Simulation summary

crystal & space group & case & method & calculated Eg [eV] & expt. \\
\hline
Sc4IrCu2Al & R-3m & (10-10) surface, 6.6 Å film & r2SCAN & 0.00 & - \\
Sc₄Ga₂O & - & film, in (100) orientation,, about 8 Å thick, orientation given in the ordered crystal's axes, with lutetium in place of the outermost scandium & r2SCAN & 0.00 & - \\
Zr₂In(001) & C2/m & 20.7 Å thin film & SOGGA & 0.00 & - \\
CeC₂ & - & film, in (110) orientation,, thickness ≈ 10 Å, Ca substituted for the outermost Ce & r2SCAN & 0.00 & - \\
Na₄InBr₅ & - & film, in (100) orientation,, slab thickness ca. 14 Å, Miller indices {310} in the underlying cubic lattice, K substitution at the outermost Na positions & HSE06 & 2.81 & - \\
Cs₂TiF₄Cl₂(010) & C2/m & 3.4 Å thin film & HSE06 & 4.95 & - \\
Mg₂Si(10-10) & P-62m & 6.1 Å thin film & r2SCAN+rVV10 & 0.00 & bulk Mg2Si (cubic, Fm-3m): band gap = 0.77 eV \\
PdAu2Zn6 & C2/m & (100) surface, 16.7 Å film & r2SCAN & 0.00 & - \\
VPtB(001) & Cmcm & 7.3 Å thin film & r2SCAN & 0.00 & - \\
BaSiTe₃(001) & P-1 & 7.9 Å thin film & PBEsol & 1.18 & - \\
MnPdS₂(11-20) & R-3m & 4.7 Å thin film & r2SCAN & 0.00 & - \\
Ca3Mg4La & P4/mmm & (110) surface, 8.3 Å film & HSE06 & 0.00 & - \\
Ta₄SnC₂As(11-20) & P-6m2 & 6.5 Å thin film & PBEsol & 0.00 & - \\
Y₂Fe₂CSn₂(010) & C2/m & 8.1 Å thin film & HSE06 & 0.00 & - \\
La₂Pd₆Al & - & film, in (10-10) orientation,, about 10 Å thick, orientation given in the ordered crystal's axes, with yttrium in place of the outermost lanthanum & PBEsol & 0.00 & - \\
ZrCr₂Al₄(101) & I4/mmm & 7.9 Å thin film & HSE06 & 0.00 & - \\